Simulation summary

r2SCAN+rVV10 predicts that an F atom (bonded to W, and to Al of the surface; one of 2 alike) of intact adsorbed WF6 on AlN(0001), with three F for every four top Al atoms (coverage 1.00 per nm²) (remark: the slab has an unscreened polarization field; a bond of the surface opens) has a bond length F-W of 2.08 Å, a bond length F-Al (to the surface) of 1.82 Å and a height above the adsorbate-free surface's top heavy atom of 0.0 Å.